Calculated properties

With DFT-PBE, we obtain for In₈S₃Se₂Te₃ [P4mm, No. 99] a formation energy from the elements of -0.12 eV per atom. With DFT-PBE, we obtain for AlAs₃Ga₂ [Imm2, No. 44] (remark: doubtful) a static relative permittivity of 15.5. Calculations on InFeO3 [R32] (+3% uniaxial strain along [0001], other dimensions held) with DFT-PBE yield an average nearest-neighbor distance of 2.064 Å, a shortest Fe nearest-neighbour distance of 2.005 Å and a first-shell Fe bond distance (max.) of 2.173 Å. Calculations on As₂Ga₃P [P3m1, No. 156] (biaxial ε∥ = +0.75%, (0001) plane) with DFT-PBE yield a calculated lowest direct bandgap of 0.462 eV. With SevenNet-0 (machine-learned potential), we obtain for Ge₂HfN₄ [Cc, No. 9] (biaxial ε∥ = +1%, (100) plane) a strain-induced change in total energy of 2.241 meV/atom and a direction-averaged in-plane stress σip (positive for tension) of 2.925 GPa. Calculations on ordered In₀.₁₂₅Al₀.₈₇₅ [P4/mmm, No. 123] with optB86b-vdW yield a calculated bandgap of 0.00 eV. With optB88-vdW, we obtain for TiSi [Cmmm] a volume per atom of 14.7 Å³ per atom. Calculations on cubic O₃SrTi (-1% uniaxial deformation along [110]) with DFT (LDA) yield a strain-induced change in total energy of 1.126 meV/atom and a uniaxial stress (+ tensile, − compressive) of -3.162 GPa.